WC predicts that HgPb$_2$Se$_2$Te [Cm] has a formation energy of -0.39 eV per atom.
DFT-PBEsol gives SrGa2Te4 [Cccm] a formation energy of -0.72 eV per atom.
revTPSS predicts that Cu$_7$Rh [P-6m2] (remark: doubtful: it includes the strain energy of another functional's geometry) has a formation energy of 0.29 eV per atom.
PET-OMat-S (machine-learned potential) predicts that AgBa$_6$Ni [P-31c] has a formation energy of -0.06 eV per atom.
rev-vdW-DF2 predicts that HfS$_3$SnTe [P3m1] has a formation energy of -0.95 eV per atom.
DFT (r2SCAN) predicts that NaNi2In2 [C2/m] has a formation energy of -0.01 eV per atom.
MS0 predicts that Co$_5$Ga$_3$ [Cmmm] (remark: doubtful: it includes the strain energy of another functional's geometry) has a formation energy of -0.35 eV per atom.
hybrid DFT (HSE06) predicts that Mn2Fe3AlS8 [R-3m] has a formation energy of -0.88 eV per atom.
DFT-PBEsol gives C$_3$SiTaZr$_5$ [P3m1] a formation energy of -0.56 eV per atom.
DFT (LDA) gives AsBiW [I4/mmm] (remark: doubtful: it includes the strain energy of another functional's geometry) a formation energy of 0.16 eV per atom.
MACE-MPA-0 (machine-learned potential) gives Co7Cu [Fm-3m] a formation energy of 0.07 eV per atom.
DFT-PBEsol gives N$_2$Sc$_4$Se$_3$ [C2/m] a formation energy of -1.80 eV per atom.
PET-OMAD-S (machine-learned potential) gives B$_3$CHf$_4$ [Pm-3m] a formation energy of -0.54 eV per atom.
DFT-PBEsol gives BiSbSeTe$_2$ [C2] a formation energy of -0.11 eV per atom.
DFT-PBEsol gives GaHf$_4$S$_8$ [F-43m] a formation energy of -1.44 eV per atom.
r²SCAN+rVV10 predicts that ordered MoSe$_{0.25}$Te$_{1.75}$ [Pm] has a formation energy of -0.35 eV per atom.
rev-vdW-DF2 predicts that As$_2$S$_2$Se [R-3m] has a formation energy of -0.15 eV per atom.
DFT (LDA) predicts that Pt$_2$RuSi$_4$W$_2$ [P3m1] has a formation energy of -0.18 eV per atom.
DFT (r2SCAN) gives Sc2Au [I4/mmm] a formation energy of -0.55 eV per atom.
LAK gives Ga$_2$Hf$_3$ [P4/mbm] (remark: doubtful: it includes the strain energy of another functional's geometry) a formation energy of -0.48 eV per atom.
r²SCAN+rVV10 gives ZrNbSnS6 [P3m1] a formation energy of -1.20 eV per atom.
DFT (LDA) predicts that Sn$_3$Ti$_5$ [P6$_3$/mcm] (remark: doubtful: it includes the strain energy of another functional's geometry) has a formation energy of -0.41 eV per atom.
r²SCAN+rVV10 gives Se$_4$SnZr [P2/m] (remark: doubtful: it includes the strain energy of another functional's geometry) a formation energy of -0.95 eV per atom.
DFT-PBEsol gives Ge$_2$HfTaZr$_2$ [P4mm] a formation energy of -0.47 eV per atom.
hybrid DFT (HSE06) gives HgLiNaTe$_2$ [I-4m2] a formation energy of -0.72 eV per atom.
rev-vdW-DF2 predicts that Ag$_3$As$_2$Na$_3$ [R-3m] (remark: doubtful: it includes the strain energy of another functional's geometry) has a formation energy of -0.26 eV per atom.
rev-vdW-DF2 gives AgHf$_3$Mn$_2$ [P4/mmm] (remark: doubtful: it includes the strain energy of another functional's geometry) a formation energy of -0.19 eV per atom.
DFT-PBEsol gives VBSbO [P4/nmm] a formation energy of -0.23 eV per atom.
vdW-DF3-opt2 gives MoPt$_2$S$_8$Sn [P2/m] (remark: doubtful: it includes the strain energy of another functional's geometry) a formation energy of -0.50 eV per atom.
DFT (r2SCAN) gives C$_2$GaHgMn$_4$ [P-6m2] a formation energy of -0.11 eV per atom.
vdW-DF2 predicts that ordered Zn$_2$PBr$_{0.5}$Cl$_{0.5}$ [I-4] (remark: doubtful: it includes the strain energy of another functional's geometry) has a formation energy of -0.66 eV per atom.
DFT (LDA) predicts that RuPb2 [P4/mmm] has a formation energy of 0.30 eV per atom.